{"formula": "Sr2PbGe2", "sg": "Cmmm", "case": "DFT-r2SCAN optimised structure, a_0 < c_0 < b_0", "xc": "r2SCAN+SOC", "⟨v_F⟩ [×10⁵ m/s]": 7.49}